{"compound": "SnBr₄(cr)", "system": "crystalline molecular solid, P21/c symmetry, primitive-cell Z = 4", "method": "rev-vdW-DF2", "remark": "this method missed its lab check on differences between like compounds; probably too high, as the crystal has no thermal expansion or disorder", "molar sublimation entropy Δ_subS_m(298 K, 1 bar) [J/(mol K)]": 160}
{"compound": "ion-pair production in the gas phase (e + AuCl(PF₃) → PF₃⁺ + AuCl⁻ + e)", "method": "B2GP-PLYP-D3(BJ)//ωB97X-D3(BJ)", "remark": "not checked against measurements", "thermochemical onset at 0 K [eV]": 11.59}
{"compound": "amorphous In-Ga oxide (In:Ga = 1:5)", "system": "H atom (neighbours Ga at 1.53 Å (which has 3 O); nearest O at 2.43 and 2.61 Å) at interstitial H (charge -1; as H on metal; nearest metals Ga at 1.5 Å, Ga at 2.5 Å, In at 2.5 Å, Ga at 3.0 Å and Ga at 3.2 Å)", "method": "r2SCAN", "remark": "such values missed their lab check, which had only other elements; a learned potential made the glass; usually not the lowest form at this charge; includes a lasting rearrangement of the glass", "²H quadrupole coupling C_Q (eQV_zz/h) [MHz]": 0.085, "electric field gradient asymmetry parameter": 0.05}
{"compound": "hydroxylated monoclinic HfO2(001), with 7.6 bridging OH per nm²", "system": "C atom (in C6H16HfN2; bonded to 2 H, N and C; one of 2 alike) of the adsorbed product of the step O-H* + O-Hf(NEtMe)3* → (O)2Hf(NEtMe)2* + HNEtMe (earlier: Hf(NEtMe)4 binds at O-H and loses NEtMe as HNEtMe), coverage 0.95 per nm²", "method": "HSE06 ΔSCF on r2SCAN+rVV10 geometries", "remark": "not checked against measurements; the product may have lower forms", "EB(C 1s) − EB(C 1s of C bonded to 2 H, N and C in gas-phase Hf(NEtMe)4) [eV]": -0.06}